Calculated properties

Ag₆SeSF₂ (P1), valence-band holes
functional: HSE06 with spin–orbit coupling
S (900 K, doping 1e+18 cm⁻³): 680 μV/K
S (900 K, doping 1e+19 cm⁻³): 485 μV/K
S (900 K, doping 1e+20 cm⁻³): 288 μV/K
S (900 K, doping 1e+21 cm⁻³): 106 μV/K